Computed values

amorphous Ga2O3 (a-Ga2O3), O atom (neighbours Ga at 1.85 Å (which has 4 O), Ga at 1.86 Å (4 O), Ga at 1.92 Å (5 O)), defect-free, quenched sample 5, 1 eV broadening, energy scale calibrated to ZnO's measured peak
functional: LAK with a full core hole on r2SCAN geometries
remark: such values missed their lab check; a learned potential made the glass
O K-edge XANES onset energy at σ = 0.25 Mb: 533.11 eV
center of gravity of the O K-edge absorption from 528 to 548 eV: 538.74 eV
position of the 1st of 2 absorption peaks at the O K edge: 534.7 eV
energy of the 2nd of 2 peaks in the O K-edge XANES: 538.5 eV

ZnO (P63mc) with Sc on 1.39% of the Zn sites (5.9×10²⁰ cm⁻³), periodic array of neutral dopants, at the undoped r2SCAN lattice, no spin-orbit coupling
functional: TASK on r2SCAN geometries
remark: the same calculation in HSE06 missed its lab check
computed shift in bandgap energy from the undoped to the doped crystal (host-like band edges): 0.012 eV

(0001)-oriented β-Si3N4 with 6.0 NH2 and 6.0 NH surface species per nm², band of the twist of CH2 bonded to two C (mixed with the rock of CH3 bonded to C; bend of CH bonded to two C and Ru; one mode per cell) at the reacting site after the step N-H* + Ru(EtCp)(dmpd) → N-Ru(EtCp)* + Hdmpd (dmpd = 2,4-dimethylpentadienyl), 1.5 nm² cell
functional: r2SCAN+rVV10
remark: not checked against measurements; the product may have lower forms
out-of-plane IR intensity per cell: 0.9 km/mol

zinc-blende ZnS (space group F-43m), S on Zn's site, net spin 1 μB at charge +1 and 0 μB at charge 0
functional: DD-r2SCAN
remark: the carrier changes its orbital on the way; from an extrapolated curve; such barriers missed their lab check, and real ones can be far lower
classical hole capture barrier at charge 0 from the configuration coordinate diagram: 0.06 eV

amorphous indium-zinc oxide (1:1 In:Zn), Zn atom (bonded to 5 O; 2.32 Å from the defect) at interstitial H (charge -1; as a hydroxyl; nearest metals In at 2.2 Å, Zn at 2.3 Å, Zn at 2.3 Å, Zn at 2.5 Å and Zn at 2.8 Å)
functional: DFT (r2SCAN)
remark: not checked against measurements; a learned potential made the glass; it may ionize in a larger cell; metals trap two of the electrons, and in HSE06 such forms are almost never as stable as charge +1; without the cell's charged background, about 0.2 eV higher per unit of positive charge; with the core hole its sign may differ
ΔEB(Zn 1s, initial state) with respect to the pristine-film Zn average: -0.03 eV
initial-state contribution to the Zn 1s binding energy shift, referenced to the same atom with no defect present: 0.05 eV

aqueous acid etch step on an oxidized Hf nitride surface (cluster Hf(OH)3-NHHf(OH)3, Hf-N bond hydrolyzed with H3O⁺), 3 further explicit waters, etchant at 1 mol/L, hydrolysis
functional: PBE0-D3(BJ)/SMD//B3LYP-D4
remark: this method missed its lab check; the vibrations don't confirm a saddle; includes the metal's uptake of water; the metal may hold too few waters; forms with a further bridge, which can be much lower, were left out
free energy change from the separate reactants to the Hf-N bond-breaking transition state at 25 °C: -114.4 kJ/mol

a-In–Ga–Zn–O with cation ratio In:Ga:Zn = 1:4:1, Ga atom (neighbours O at 1.84, 1.90, 1.96 and 1.96 Å; H at 1.70 Å; nearest metal Ga at 3.20 Å; 1.7 Å from the defect) at interstitial H (charge -1; as H on metal; nearest metals Ga at 1.7 Å, Ga at 1.8 Å, Ga at 2.7 Å, Ga at 2.9 Å and Zn at 3.2 Å)
functional: LAK ΔSCF on r2SCAN geometries
remark: not checked against measurements; a learned potential made the glass; usually not the lowest form at this charge; without the cell's charged background, about 0.2 eV higher per unit of positive charge
EB(Ga 2p) − ⟨EB(Ga 2p, defect-free film)⟩: -0.51 eV

a-SiO2 (4.1 OH/nm²), etch step (*O)3SiF + PF5(g) → (*O)2SiF2 + *OPF4 (PF5 breaking the Si-O back bond), at the Si that starts bonded to F at 1.58, O at 1.60, O at 1.61 and O at 1.63 Å, whose 1.60 Å bond breaks, 1.45 nm² cell
functional: HSE06-D3(BJ)//r2SCAN+rVV10
remark: not checked against measurements; one patch of a glass that a learned potential made; one site of one small amorphous model; the reference surface relaxed to a lower form; the surface is metastable, as it has a lower form
reactant adsorption energy (negative if bound): -0.45 eV
E(product) − E(separated reactants): 0.16 eV
reaction energy E_rxn of product formation at the best site located, referenced to infinitely separated reactants: -1.54 eV

diamond cubic silicon, F–O defect pair (F_i–O_i), net spin 0 μB at charge +1 and 1 μB at charge 0
functional: DD-r2SCAN
remark: one charge is never the lowest (negative U); from an extrapolated curve; such values missed their lab check
E_rel (q = 0, from the q = +1 geometry): 0.29 eV
electron–phonon coupling strength (Huang–Rhys factor) in charge state 0, from the geometry of charge state +1: 14

(-111) surface of hydroxylated monoclinic HfO2, 2.3 bridging and 2.3 terminal OH/nm², etch step *Hf + *OH + HF(g) + HF(g) → *Hf-F + HF(g) + H2O(g) (HF turning OH into H2O, with a second HF as the proton's relay), 1.31 nm² cell
functional: r2SCAN+rVV10
remark: not checked against measurements; no saddle was found
activation barrier relative to the initial state: 0.00 eV

α-arsenic triselenide, Au on the As site (Au_As), on the 4e site with 3 Se neighbours at a mean 2.43 Å, with the pure elements as reservoirs
functional: hybrid DFT (HSE06)
remark: not checked against measurements
formation energy ΔEf with the Fermi level at the center of the bandgap: 1.31 eV
most stable charge state with the Fermi level at midgap: -1 e
ΔEf(q = +2) with the Fermi energy at the VBM: 0.56 eV
ΔEf(q = -1) with the Fermi energy at the VBM: 2.33 eV
ΔEf(q = -2) with the Fermi energy at the VBM: 3.82 eV

reaction Ir(hfac)(CO)2(g) + 9/7 (CH3)3CNH2(g) → Ir(s) + 24/7 C2H2(g) + 9/7 HCN(g) + 4 CO(g) + 1/2 H2(g) + 6 HF(g), hfac: hexafluoroacetylacetonate
functional: ωB97M-V with measured sublimation enthalpies
remark: this method missed its lab check
change in enthalpy on reaction, ΔH, at 298 K: 10.29 eV

AlH2(dmap) adsorbed on Al-terminated NiAl(100), dmap: 1-dimethylamino-2-propoxide
functional: detailed balance with unit sticking on RPBE//rev-vdW-DF2
remark: the same calculation in rev-vdW-DF2 missed its lab check on binding energies
log10(kd/s⁻¹) for desorption at 200 °C: -1.6
log10(kd/s⁻¹) for desorption at 300 °C: 2.0
log10(kd/s⁻¹) for desorption at 400 °C: 4.4

tungsten at the coincidence-lattice interface of rhodium (111) with the nitrogen-terminated (0001) face of WC-type TaN, one solute atom per 1.00 nm², matched at 16:13 surface cells, rotated by 13.9°, TaN strained by 1.5% and 1.5%
functional: DFT (PBEsol)
remark: not checked against measurements; an idealized interface, with no sites tried inside the TaN
segregation energy at the most stable site, relative to a substitutional site in bulk Rh (negative = favorable segregation): -0.29 eV

bare NiSi(010), in the setting Pnma, whose b is the shortest axis, Br atom (in Br3Ti; bonded to Ti, and to Ni of the surface; one of 2 alike) of reacted TiBr4 (split into Br3Ti (on Ni and Si) and Br (on Si)), coverage 0.89 per nm²
functional: RPBE ΔSCF on r2SCAN+rVV10 geometries
remark: its lab check passed, but had no case like this; the thin slab distorts; the surface is metastable, as it has a lower form; other products may be lower
EB(Br 3d5/2) (EF = 0, calibrated to one experimental line): 69.03 eV

Nb_3 cluster on the bare buckled-dimer Ge(100) surface in its p(2×2) cell, unreacted with the surface
functional: r2SCAN+rVV10
remark: this method missed its lab check; may include a change of the surface itself; an atom lies within the surface; the flat form isn't level
heaped or upright form energy, taken relative to the flat-lying form: 0.15 eV

near-interface carbon interstitial in SiO2/Si(001) model 2, 1.3 Å into the Si from interface 1, bonded to 3 Si at charge +1, bonded to 3 Si at charge -2
functional: HISS
remark: one site in one model; includes a wider rearrangement of the stack; the defect moves or rebonds away from this site; the same calculation in HSE06 missed its lab check
trap energy ET − EV for the +1/0 transition, referenced to the Si valence band: 0.16 eV

amorphous indium-gallium oxide (3:1 In:Ga), O atom (neighbours Ga at 1.93 Å (which has 5 O), In at 2.12 Å (6 O), In at 2.16 Å (6 O), In at 2.33 Å (5 O); 2.7 Å from the defect) at an O vacancy holding one H (charge +1; as H on metal; the missing O was bonded to 3 In and 1 Ga; nearest metals In at 2.1 Å, Ga at 2.2 Å, In at 2.2 Å, In at 2.5 Å and In at 3.4 Å)
functional: LAK ΔSCF on r2SCAN geometries
remark: not checked against measurements; a learned potential made the glass; without the cell's charged background, about 0.2 eV higher per unit of positive charge
EB(O 1s) − ⟨EB(O 1s, defect-free film)⟩: 0.25 eV

wurtzite aluminum nitride, Zn–H defect pair (Zn_Al–H_i), charge +1, spin 1/2, about Cs symmetry, nucleus: N with 3 Al at 1.90 to 1.94 Å and 1 Zn at 2.04 Å, with the most spin
functional: r2SCAN on HSE06 geometries
¹⁴N NQCC: 3.96 MHz
site spin magnetisation (Voronoi-cell integration): 0.395 electrons

amorphous indium-zinc oxide (2:1 In:Zn), Zn atom (bonded to 4 O; 2.44 Å from the defect) at interstitial H (charge -1; as a hydroxyl; nearest metals Zn at 2.3 Å, Zn at 2.4 Å, Zn at 2.7 Å, In at 2.7 Å and In at 3.0 Å)
functional: LAK on r2SCAN geometries
remark: such values missed their lab check; a learned potential made the glass; it may ionize in a larger cell; metals trap two of the electrons, and in HSE06 such forms are almost never as stable as charge +1
⁶⁷Zn quadrupole coupling C_Q (eQV_zz/h): 36.1 MHz

indium gallium zinc oxide (space group R3m), ordered model
functional: HSE06 (partly with r2SCAN force constants) + 3- and 4-phonon and isotope scattering
remark: not checked against measurements; the real, disordered material conducts heat much less well
mean phonon relaxation rate 1/τ (T = 300 K, f = 0.5 THz): 1.5 ns⁻¹
mean phonon relaxation rate 1/τ (T = 300 K, f = 1 THz): 7.8 ns⁻¹
mean phonon relaxation rate 1/τ (T = 300 K, f = 1.5 THz): 21 ns⁻¹
mean phonon relaxation rate 1/τ (T = 300 K, f = 2 THz): 35 ns⁻¹

elementary step MoO2Br* + * → MoO2* + Br* on Mo5Si3(110) with Si termination
functional: rev-vdW-DF2
remark: this method puts whole depositions too far uphill
reaction energy for separately adsorbed reactants and products: 0.05 eV

4H-SiC(0001), with one H on each top Si atom, after replacing 9.2 H per nm² by I, removal of one surface atom as SiI4(g), 0.98 nm² cell
functional: HSE06//r2SCAN+rVV10
remark: not checked against measurements; a rebuilt layer, which a real surface needn't reach; an upper bound; on the hexagonally stacked one of this polytype's two terraces
minimum removal energy over the sites sampled, any ligands coming from the surface: -0.01 eV

bixbyite In2O3 (space group Ia-3), Hf on In's site next to Zn on In's site, charge +1, spin 1/2, on the In site with 6 O at a mean 2.19 Å and the In site with 6 O at a mean 2.19 Å, about C1 symmetry, nucleus: In with 6 O at 2.12 to 2.26 Å, 2.26 Å from the atom with the most spin
functional: DD-PBE0 on HSE06 geometries
remark: a lower, rearranged state exists; the isotropic part lacks core polarization
¹¹⁵In isotropic hyperfine constant: -71.3 MHz
b(¹¹⁵In) (A∥ = a + 2b): -0.97 MHz

SiC (polytype 3C, space group F-43m, dopant O, Si-site dopant occupancy 3.12%, concentration 1.5×10²¹ cm⁻³), periodic array of neutral dopants, at the undoped r2SCAN lattice, site symmetry mm2, no spin-orbit coupling
functional: DFT (r2SCAN)
remark: not checked against measurements
computed mean energy of the second-lowest majority-spin in-gap impurity band relative to the VBM: 0.49 eV
computed bottom of the second-lowest in-gap impurity band in the majority-spin channel, referenced to the valence band maximum: 0.38 eV
computed E_top of the second-lowest majority-spin gap impurity band, referenced to EV: 0.67 eV
electron occupancy of the next-to-lowest majority-spin impurity band in the gap: 100 %
O-projected weight of the second-lowest majority-spin impurity band within the bandgap: 23 %
percentage of the second-lowest-energy majority-spin dopant-induced gap band residing on atoms next to oxygen: 43 %

hydroxylated (-111) surface of monoclinic ZrO2 with 4.5 bridging OH groups per nm², surface Zr atom (bonded to 6 O, and to N of the adsorbate; 1.5 Å below the adsorbate-free surface's top heavy atom) beside intact adsorbed HNMe2, coverage 0.75 per nm²
functional: HSE06 ΔSCF on r2SCAN+rVV10 geometries
remark: its lab check passed, but had no case like this; its calibration, in a metal, may not carry over; less sure for a transition metal in a compound
Zr 3d5/2 BE (vs. E_vac of the adsorbate-free surface, one-point calibration to experiment): 185.85 eV

transition state in the aqueous oxidation of the Ge-Si bond of GeH3-SiH3 (a cluster model of SiGe) by H2SO5, 3 further explicit waters, etchant at 1 mol/L, its parts already together, one-step oxidation; at this point: Ge-O forms, Si-O forms, Ge-Si breaks, O-O breaks and 2 H transfers
functional: ωB97M-V/SMD//B3LYP-D4
Wiberg bond index (WBI) for the Ge-Si bond to the departing group: 0.76
IAO net charge q(Ge) of the central atom: 0.18 e
IAO-derived partial atomic charge on the Si being displaced: 0.63 e
Ge-O Wiberg bond order (forming bond): 0.14

CF2/anatase TiO2(001) adsorption system with a bare substrate, coverage 0.78 per nm², reacted: split into CF (on O and Ti) and F (on Ti), 1 C-F bond opened
functional: ωB97M-V//r2SCAN+rVV10
remark: not checked against measurements; the real surface's reconstruction is left out; the surface is metastable, as it has a lower form; other products may be lower
reactive adsorption energy relative to the gas-phase molecule (negative = exothermic): -3.46 eV

methyl alcohol adsorbed on an uncovered niobium (110) surface, coverage 0.81 per nm², intact
functional: r2SCAN+rVV10
remark: at best metastable, as a reacted form is lower in r2SCAN+rVV10
shortest interfacial O-Nb bond, adsorbate O to substrate Nb: 2.41 angstrom
largest C-O bond length change upon adsorption: 0.042 angstrom
largest O-H bond length change upon adsorption: 0.017 angstrom
largest C-H bond length change upon adsorption: -0.006 angstrom

O-vacancy defect with NH added, near the a-HfO2/a-SiO2 heterointerface, 5.5 Å into the amorphous SiO2 from interface 1
functional: HISS
remark: one site in one model; the same calculation in HSE06 missed its lab check
Et − Ev (+2/+1), a-HfO2: 0.63 eV
Et − Ev (+1/0), a-HfO2: 1.27 eV

niobium disilicide (space group P6222), migration of the Au interstitial
functional: DFT (r2SCAN)
remark: not checked against measurements
3D migration barrier: 1.17 eV
dissolution energy of Au at the rate-limiting saddle point (reference: bulk gold): 5.19 eV

Ru(CO)4* on Al-terminated RuAl(100) precovered by CH3* at 5.6 nm⁻², 1.07 nm² cell
functional: RPBE//rev-vdW-DF2
remark: the same calculation in rev-vdW-DF2 missed its lab check on clean surfaces; the layer rearranges into a higher form than its reference, and a lower one may exist
E_ads (negative if bound): 0.57 eV